Calculated properties

[rev-vdW-DF2] transfer of the CH3C(O)CHC(CH2)O ligand from adsorbed Pt(CH3C(O)CHC(CH2)O) to the Pt(111) surface, giving Pt* and CH3C(O)CHC(CH2)O*: length of the breaking Pt-O bond in the transition state = 3.02 angstrom, TS imaginary mode frequency with a frozen slab (absolute value) = 43 cm^-1, net Bader charge of the adsorbate at the transition state = -0.29 e, ΔE_ZPE‡ for the forward reaction = -0.05 eV